{"formula": "tetragonal PdCuNaF6", "sg": "P42nm", "xc": "r²SCAN+U", "avg. Bader vol. (Na) [Å3]": 7.5, "avg. Bader vol. (Cu) [Å3]": 9.1, "avg. Bader vol. (Pd) [Å3]": 12.4, "avg. Bader vol. (F) [Å3]": 13.8}